Computed values

Calculations on an O atom (bonded to 1 In and 3 Zn at 1.91 to 2.16 Å) (the 3rd highest in coupling of 3 such) in amorphous InZnO_x (In/Zn = 1/3) (defect-free, melt-quenched sample 4) with HSE06 on r2SCAN geometries (remark: such values missed their lab check; a learned potential made the glass) yield an oxygen-17 quadrupolar coupling C_Q of -3.08 MHz.

With B2GP-PLYP-D3(BJ)//ωB97X-D3(BJ), we obtain for the gas-phase dissociative electron attachment e⁻ + IrCp(thf) → Ir(thf)⁻ (as loosely held pieces) + Cp (thf: tetrahydrofuran) (remark: not checked against measurements; a ground state's spin is unsure) a thermochemical reaction threshold ΔE(0 K) of 2.45 eV.